Calculated properties

VNbO4 [Cmmm], -0.5% biaxial strain in the (001) plane
functional: GGA-PBEsol
longest distance from Nb to its first shell of neighbours: 1.998 Å
strain normal to the (001) plane: 0.444 %

TiNbO4 [Cmmm]
functional: GGA-PBEsol
longest distance from Nb to its first shell of neighbours: 2.030 Å